DFT results

cubic GaAs, Sn-for-As substitution, charge 0, spin 1/2, about C1 symmetry, nucleus: As with 4 Ga at 2.45 to 2.48 Å, 3.98 Å from the atom with the most spin by DD-PBE0 on HSE06 geometries (remark: probably depends on the cell's size; sensitive to the k-mesh; the isotropic part lacks core polarization) => Fermi contact hyperfine constant of ⁷⁵As 13.7 MHz, ⁷⁵As anisotropic hyperfine constant b (A∥ = a + 2b) 18.9 MHz